Calculated properties

When Y<sub>3</sub>PtIn<sub>3</sub>Sn<sub>2</sub> in P-62m is calculated with PBEsol, the volume is 24 Å³ per atom.
We ran PBEsol on a (10-10)-oriented CdCo<sub>2</sub>F<sub>6</sub> surface in P-31m (slab thickness = 17.9 Å) (remark: doubtful: the gap is so narrow that the bands may be crossed or inverted) and found that its computed band gap is 0.1 eV.
When a neutral vacancy on the C sublattice (site 2 of 3) in Sc<sub>8</sub>C<sub>5</sub> in C2/m (26-atom host supercell, Sc-rich regime) is calculated with PBEsol, the defect formation energy is 0.2 eV.
We ran SevenNet-0 (machine-learned potential) on Ti<sub>2</sub>CoNi<sub>2</sub>Si<sub>4</sub> in P3m1 and found that its elastic constant C44 is 1.95 GPa, its Poisson's ratio (Hill average) is 0.452, its longitudinal speed of sound in a polycrystal is 5.772 km/s, its transverse speed of sound in a polycrystal is 1.711 km/s and its elastic Debye temperature is 241.9 K.
When SrCaMg2Ag4 in Pmm2 is calculated with PBEsol, the density of states within about 0.4 eV of the Fermi level is 0.465 states/eV per atom.
We ran WC on a neutral vacancy on the Sn sublattice in K<sub>2</sub>H<sub>6</sub>SnO<sub>6</sub> in R-3 (60-atom cell, μ<sub>i</sub> = μ<sub>i</sub>(pure element)) (remark: doubtful: it includes the strain energy of another functional's geometry) and found that its defect formation energy is 7.4 eV.
We ran optPBE-vdW on V<sub>2</sub>TaMoS<sub>8</sub> in Imm2 and found that its net moment is 0.1 μB per atom.
We ran PBEsol on the (001) surface of LaNi4In6 in I-42m (14.2 Å film) and found that its surface energy is 1.4 J/m².
When a C substitutional on N (site 3 of 4) in Sc<sub>6</sub>InN<sub>7</sub> in I4/mmm (with 14.3% carbon) is calculated with r2SCAN (remark: doubtful), the net spin moment of the cell is 0.305 μB and the largest spin moment on one atom is 0.125 μB.
When Mg<sub>2</sub>Hg<sub>3</sub>Te<sub>3</sub>SSe in C222<sub>1</sub> is calculated with r2SCAN, the energy of formation is -0.6 eV per atom.
When CaMg<sub>6</sub>Zn<sub>6</sub> in P6/mmm is calculated with r2SCAN, the density of states within about 0.4 eV of the Fermi level is 0.285 states/eV per atom.
We ran r2SCAN+SOC on a (010)-oriented ordered Ba<sub>1.5</sub>Sr<sub>1.5</sub>Mg surface in Immm (slab thickness = 8.9 Å) and found that its work function is 2.5 eV.
When a neutral vacancy on the Sn sublattice in Sr2PbO4-type Cd<sub>2</sub>SnO<sub>4</sub> (28-atom simulation cell) is calculated with PBEsol+SOC, the net spin moment of the cell is 3.998 μB, the largest spin moment on one atom is 0.575 μB and the largest orbital moment on one atom, in size is 0.006 μB.
When a Ga substitutional on Mn in CsLiMnTe<sub>2</sub> in I-4m2 (substitution level 1/5) is calculated with MS0 (remark: not the ground state; doubtful: it includes the strain energy of another functional's geometry), the substitution energy is 0.8 eV.
We ran r2SCAN+D3(BJ) on an ultrathin sheet of Hf<sub>2</sub>ZrS<sub>4</sub>Se<sub>2</sub> in C2 (1L) and found that its hole mass (harmonic mean over directions) is 0.256 m_e.
When a (100)-oriented In<sub>2</sub>STe<sub>2</sub> surface in Imm2 (slab thickness = 6.5 Å) is calculated with PBEsol, the surface energy is 0.4 J/m².
We ran PBEsol on neutral Bi on the La site (site 4 of 5) in MgLa<sub>14</sub>Bi in P4/mmm (32-atom simulation cell) and found that its density of states within about 0.4 eV of the Fermi level is 1.350 states/eV per atom.
When Au substituting for Cu (site 4 of 4) in RhPt4Cu7 in P-3m1 (14.3% Au) is calculated with PBEsol, the density of states within about 0.4 eV of the Fermi level is 0.597 states/eV per atom.
When the (101) surface of Ta3W2Ru in P4/mmm (12.1 Å film) is calculated with PBEsol, the work function is 3.9 eV.
We ran r2SCAN on Cl substituting for O in Y3O in R-3c (1 in 8) (remark: doubtful: two programs disagree under PBEsol) and found that its substitution energy is 3.2 eV.
When neutral H at an interstitial site in Pt<sub>3</sub>Sn<sub>2</sub> in Cmcm (30-atom simulation cell) is calculated with optB88-vdW, the density of states within about 0.4 eV of the Fermi level is 0.366 states/eV per atom.
When a (100)-oriented In<sub>2</sub>Ga<sub>2</sub>AlSb<sub>5</sub> surface in I-4m2 (slab thickness = 8.9 Å) is calculated with r2SCAN+D3(BJ) (remark: doubtful: it includes the strain energy of another functional's geometry), the surface energy is 0.6 J/m².
We ran HLE16 on a neutral vacancy on the Fe sublattice in FePO<sub>4</sub> in P-1 (36-atom simulation cell) and found that its largest spin moment on one atom is 4.024 μB.
We ran HSE06 on a film, in (10-10) orientation, of GdPt<sub>2</sub>In (around 8 Å in thickness) and found that its work function is 3.8 eV.